First-principles data

Crystal	Symmetry	Case	Theory	Remark	Result
Pd3InSnBi	R3, no. 146	at the lattice parameters of Au3InSnBi	PBEsol	-	min. optical phonon freq. at Γ (imag. as negative) 45.88 cm⁻¹
AgSbSn	Amm2	-	optB86b-vdW	doubtful: it includes the strain energy of another functional's geometry	heat of formation 0.1 eV per atom
ZnB2O4 (zinc metaborate)	C2/c, no. 15	-	SCAN	-	average electron effective mass 0.55 m0
L12 MnNi3	Pm-3m	-	PET-OMat-S (machine-learned potential)	-	heat of formation -0.1 eV per atom
Ac2PH2Br	P-3m1, no. 164	-	TM	-	cell volume per atom 22 Å³/atom
SrCoF6	R-3m, no. 166	uniaxial [1-100] strain of +1.5%	r2SCAN	-	largest local spin magnetic moment μ_spin 3.471 Bohr magnetons; E_strained − E_unstrained 0.484 meV/atom; applied uniaxial stress (σ > 0 for tension) 0.747 GPa
Li4RaSb2	R-3m, no. 166	-	PET-MAD-S 1.6 (machine-learned potential)	-	cell volume per atom 26 Å³/atom
SnSbAsO6	P312	-	HISS	-	average electron effective mass 0.37 m0